DFT results

r2SCAN predicts that Cu2In3Ga9 [Immm] has an interband imaginary permittivity ε″ at 3 eV of 9.5 and an interband imaginary permittivity ε″ at 5 eV of 2.8.
r2SCAN predicts that Ta4CoZn [P4/mcc] has an interband imaginary permittivity ε″ at 3 eV of 16 and an interband imaginary permittivity ε″ at 5 eV of 13.
r2SCAN predicts that Ca3Zn4P2 [P-62m] has an interband imaginary permittivity ε″ at 3 eV of 27 and an interband imaginary permittivity ε″ at 5 eV of 6.6.
r2SCAN+rVV10 predicts that BaBi2 [C2/m] has an interband imaginary permittivity ε″ at 0.5 eV of 36, an interband imaginary permittivity ε″ at 0.75 eV of 27, an interband imaginary permittivity ε″ at 1 eV of 24, an interband imaginary permittivity ε″ at 1.25 eV of 17, an interband imaginary permittivity ε″ at 1.5 eV of 14 and an interband imaginary permittivity ε″ at 2 eV of 14.